| Compound | Case | Method | Remark | Reaction energy for chemisorption from the gas, with reaction at the surface (negative = exothermic) [eV] |
|---|---|---|---|---|
| H₂S/a-InGaZnO₄, clean amorphous surface | coverage 0.86 per nm², reacted: split into SH (on Zn) and H (on O), 1 S-H bond opened | r2SCAN+rVV10 | not checked against measurements; one small patch, and a learned potential made the glass; other products may be lower | -2.08 |